Within r2SCAN+rVV10, tetragonal FeZn [P4/mmm] is found to have a r2SCAN+rVV10 work of adhesion Wad with Al(001) of 4.14 J/m2 and a r2SCAN+rVV10 wetting ratio with Al(001) of 1.691.

monolayer SnSe₂ stacked on monolayer GaSe was studied in r2SCAN+rVV10, where its interlayer binding energy per unit area equals 12.3 meV/Å^2, its interlayer separation equals 3.60 Å and its interface dipole energy equals 0.0459 eV.

monolayer ZrNI stacked on monolayer MoTeSe was studied in r2SCAN+rVV10 with HSE06 band edges (remark: this method failed a lab check: barrier for holes), where its barrier height for holes going from the bottom layer to the top layer equals -0.368 eV.

a film of ZrGeTe₄ (010) (Cmc2₁) on AlInP₂ (100) (P-4m2) [zincblende (110)], lattice match 3 was studied in r2SCAN+rVV10 with HSE06 band edges, where its barrier height for holes going from the film to the substrate equals 1.16 eV and its barrier height for electrons going from the substrate to the film equals -0.393 eV.

Within r2SCAN+rVV10, Ru (0001) (P6₃/mmc) on Cu₂HgSiTe₄ (110) (I-42m) (remark: this method failed a lab check: work of separation) is found to have a W_sep of 2.37 J/m2.

Within r2SCAN+rVV10 with HSE06 band edges, a film of CaSnO₃ (01-12) (R-3) on YCuS₂ (100) (Pnma) is found to have a barrier height for holes going from the film to the substrate of -3.00 eV and a barrier height for electrons going from the substrate to the film of -0.852 eV.

Within r2SCAN+rVV10, Sc₃InN (110) (Pm-3m) on TiC (100) (Fm-3m), lattice match 2 is found to have a W_sep of 1.89 J/m2, a shortest nearest-neighbor distance across the interface of 2.19 Å and a work function difference (film minus the substrate) of -1.86 eV.

the GaPSb (Sb content 87.5%)/CdMgSe (Cd content 62.5%) heterojunction on a (110) GaSb substrate was studied in HSE06 + spin-orbit coupling (remark: this method failed a lab check: barrier for electrons), where its barrier height for electrons going from the first layer to the second layer equals -0.203 eV.

Within r2SCAN+rVV10, Pt (111) (Fm-3m) on Y₂SiO₅ (11-1) (C2/c) is found to have a shortest nearest-neighbor distance across the interface of 2.05 Å and an interface dipole potential of 1.70 eV.

Within r2SCAN+rVV10, PbZrO₃ (011) (Pbam) on BaTe₂ (101) (I4/mcm) is found to have a W_sep of 0.922 J/m2, a shortest nearest-neighbor distance across the interface of 2.43 Å and an interface dipole potential of 0.708 eV.

NiGe on CdSe(0001) was studied in DFT (r2SCAN), where its interfacial energy σ equals 1.17 J/m2.

Within r2SCAN+rVV10, RbNdO₂ (10-14) (R-3m) on Si (110) (Fd-3m) is found to have a W_sep of 0.945 J/m2, a shortest nearest-neighbor distance across the interface of 1.62 Å and an interface dipole potential of -2.52 eV.